Simulation summary

[DFT-PBE] NbTaC2 in P4/mmm, Pb substituting for Ta, 1 in 8: ΔE_sub = 7.87 eV